Computed values

HSE06 predicts that an iron atom occupying a platinum lattice site (Fe_Pt) in tetragonal Pt-Cu-Al compound Pt2CuAl2 (P4/mbm) (1 in 12) (remark: doubtful: it includes the strain energy of another functional's geometry) has a substitution energy E_sub of 3.46 eV. OFR2 gives an yttrium atom occupying a zirconium lattice site (Y_Zr) in tetragonal zirconium nickel copper silicide (ZrNiCuSi2) (I-4m2) (1 in 5) (remark: doubtful: it includes the strain energy of another functional's geometry) a substitution energy E_sub of -0.17 eV. TPSS predicts that a mercury atom occupying a cadmium lattice site (Hg_Cd) (site 1 of 2) in orthorhombic magnesium cadmium telluride (MgCd3Te4) (Pmm2) (1 in 12) (remark: doubtful: it includes the strain energy of another functional's geometry) has a substitution energy E_sub of 0.60 eV. r²SCAN gives a tungsten atom occupying a molybdenum lattice site (W_Mo) in tetragonal Mo-Cu compound MoCu (P4/mmm) (1 in 16) a substitution energy E_sub of 0.30 eV. HSE06 gives a chlorine atom occupying a sulfur lattice site (Cl_S) (site 3 of 3) in orthorhombic AgHg2BS4 (Pmn21) (1 in 16) a substitution energy E_sub of 0.78 eV. r²SCAN+SOC predicts that I substituting for Te (site 2 of 2) in La6GeTe3S2 (C2/m) (1 in 9) (remark: doubtful: it includes the strain energy of another functional's geometry) has a substitution energy E_sub of 0.77 eV. mBEEF gives a cadmium atom occupying an indium lattice site (Cd_In) (site 4 of 6) in monoclinic In2PSb (Pm) (1 in 12) (remark: doubtful: it includes the strain energy of another functional's geometry) a substitution energy E_sub of 0.51 eV. PBEsol predicts that an erbium substitutional on silver in L1₂-ordered Pt₃Ag (1 of 8 replaced) (remark: doubtful) has a substitution energy E_sub of -3.43 eV. SevenNet-l3i5 (machine-learned potential) predicts that a fluorine atom occupying an oxygen lattice site (F_O) in pyrite iridium oxide (1 in 16) has a substitution energy E_sub of -0.30 eV. HSE06 predicts that an aluminum atom occupying a mercury lattice site (Al_Hg) in tetragonal copper(I) tetraiodomercurate(II) (P-42m) (1 in 4) (remark: doubtful: it includes the strain energy of another functional's geometry) has a substitution energy E_sub of 0.13 eV. SevenNet-l3i5 (machine-learned potential) gives a cadmium atom occupying a thallium lattice site (Cd_Tl) in trigonal barium thallium arsenide (BaTlAs) (P3m1) (1 in 9) a substitution energy E_sub of -0.16 eV. r²SCAN-L gives I substituting for Te (site 1 of 2) in SnTe2 (P63mc) (1 in 16) (remark: doubtful: it includes the strain energy of another functional's geometry) a substitution energy E_sub of -0.82 eV. PET-MAD-S 1.6 (machine-learned potential) predicts that a cadmium atom occupying an indium lattice site (Cd_In) (next to 4 As) in tetragonal In5NAs4 (I-4) (1 in 20) has a substitution energy E_sub of 0.76 eV. optPBE-vdW predicts that a phosphorus atom occupying an oxygen lattice site (P_O) (5-fold site) in orthorhombic cadmium stannate (1 in 16) has a substitution energy E_sub of 4.78 eV. PBEsol gives an osmium atom occupying a ruthenium lattice site (Os_Ru) in tetragonal Ru-Fe-Ir compound RuFeIr6 (P4/mmm) (1 in 4) a substitution energy E_sub of 0.12 eV. r²SCAN+SOC gives a boron atom occupying a carbon lattice site (B_C) in rhombohedral Sc8C3Se3O (R-3m) (1 in 6) (remark: doubtful: it includes the strain energy of another functional's geometry) a substitution energy E_sub of 1.20 eV.